1. Y2Ga4ScAlN8 (Amm2), -2% uniaxial strain along [001]: hybrid DFT (HSE06) distance from scandium to the furthest atom in its first coordination sphere 2.099 Å
2. RuBi2 (C2/m): DFT (LDA) computed energy gap 0.00 eV